Calculated properties

Compound & Space group & Case & Theory & Result \\
\hline
CuCd$_2$GaTe$_4$ & #121 & - & HSE06 hybrid DFT & calculated energy band gap 1.33 eV \\
Nb$_{10}$Ge$_6$S & #162 & - & r2SCAN meta-GGA & calculated energy band gap 0.00 eV \\
scheelite zirconium orthogermanate & - & - & derived from HSE06, and from the study of self-trapping (r2SCAN+rVV10, with the carrier's self-interaction removed), with any spin-orbit correction & calculated conduction band minimum relative to the small hole polaron level, with any spin-orbit correction to E$_g$ 4.35 eV \\
LiIn$_2$S$_3$Br(01$\bar{1}$2) slab & #166 & - & r2SCAN+rVV10 & E$_{vac}$ − E$_{CBM}$ (semilocal DFT) 4.13 eV; semilocal ionisation potential IP = E$_{vac}$ − E$_V$ 6.29 eV \\
Ni$_5$Rh$_3$ & #65 & - & r2SCAN meta-GGA & site magnetic moment (max.) 0.98 μ_B; saturation magnetization 0.86 T; magnitude of the spin polarization at the Fermi level 64 %; energy by which FM order is favored over the best competing order 57 meV per magnetic atom \\
Hf6CO2 & P-31m & (11-21) surface & r2SCAN meta-GGA & work function Φ 3.68 eV \\
Cu$_9$Al$_{27}$As$_{18}$Se$_{17}$S & #25 & - & r2SCANh & formation energy per atom -0.73 eV atom⁻¹ \\
Pr$_2$Pt$_3$(021) slab & #64 & - & r2SCAN meta-GGA & γ$_{surf}$ 1.25 J m-2 \\